Simulation summary

* Fe2PtPdNi2 (space group No. 123), (101)-oriented surface, 10.2 Å film: HISS calculated band gap 0.0 eV
* Sb3AsTe3 (space group C2/m), neutral Sb-on-As antisite, 42-atom cell: rVV10 average outward breathing displacement of the defect's nearest neighbours 0.126 Å, largest displacement of a host atom 0.127 Å